compound	symmetry	system	method	result
SrAg2BiF8	P-1, no. 2	neutral Bi_Ag center, 36-atom cell	PBEsol	electronic density of states near the Fermi level (within about 0.4 eV) 0.457 states/eV per atom
W2TiMoTe8	Pmm2	In substituting for Ti, 1 in 4	optB88-vdW	electronic density of states near the Fermi level (within about 0.4 eV) 0.403 states/eV per atom
Ti4ZnGeC2	P-6m2, no. 187	N_C center, 1 in 8	PBEsol	electronic density of states near the Fermi level (within about 0.4 eV) 0.508 states/eV per atom
Sc4Ru3Pd	P4/mmm	Pt substituting for Pd, 1 in 4	TM	electronic density of states near the Fermi level (within about 0.4 eV) 0.581 states/eV per atom
MgIn2P2	P63/mmc, no. 194	As_P center, 1 in 16	optB88-vdW	electronic density of states near the Fermi level (within about 0.4 eV) 0.098 states/eV per atom
YAgIn5	P4/mmm, no. 123	Cd_In center (12-fold site), 1 in 20	PBEsol	electronic density of states near the Fermi level (within about 0.4 eV) 0.413 states/eV per atom
MnCu4ZnAl2	P4/mmm, no. 123	-	PBEsol	electronic density of states near the Fermi level (within about 0.4 eV) 0.380 states/eV per atom; spin polarisation in the vicinity of the Fermi level -18.85 %; maximum spin magnetic moment on a single atom 3.141 μB
Ti4Nb4Si5Ge3	Pm, no. 6	neutral V_Ge center (site 2 of 3), 32-atom cell	r2SCAN+SOC	electronic density of states near the Fermi level (within about 0.4 eV) 0.599 states/eV per atom
Si5Ge2Sn3	Imm2, no. 44	-	PBEsol	electronic density of states near the Fermi level (within about 0.4 eV) 0.070 states/eV per atom
LiLaGe2	Pnma, no. 62	-	r2SCAN+SOC	electronic density of states near the Fermi level (within about 0.4 eV) 0.252 states/eV per atom
Pt2Pd5Al	Pbam, no. 55	neutral Pd_Al center, 32-atom cell	HISS	electronic density of states near the Fermi level (within about 0.4 eV) 0.687 states/eV per atom
Ta2Mo2S7Se	Cm	-	OFR2	electronic density of states near the Fermi level (within about 0.4 eV) 0.467 states/eV per atom
SrPbCuO3	C2/c	-	vdW-DF-cx	electronic density of states near the Fermi level (within about 0.4 eV) 0.155 states/eV per atom
Sc4AgAuHgAl	C2/m, no. 12	-	HSE12	electronic density of states near the Fermi level (within about 0.4 eV) 0.464 states/eV per atom
YbCuAl2	C2/m, no. 12	Zr_Yb center (20-fold site), 1 in 9	HSE06	electronic density of states near the Fermi level (within about 0.4 eV) 0.381 states/eV per atom
Pt3AgCu2Al2	Pmmm	Pd substituting for Cu, 1 in 8	HSE06	electronic density of states near the Fermi level (within about 0.4 eV) 0.188 states/eV per atom